With r²SCAN, we obtain for Cd8S7Se in Pmm2 a computed maximum gap around the Fermi energy of 1.404 eV and a computed E_LUMO − E_HOMO of 1.404 eV.
With r²SCAN50, we obtain for a neutral Se vacancy (4-fold site) in Cu2HfSSe2 in P-1 (24-atom cell) a computed maximum gap around the Fermi energy of 3.712 eV and a computed E_LUMO − E_HOMO of 3.712 eV.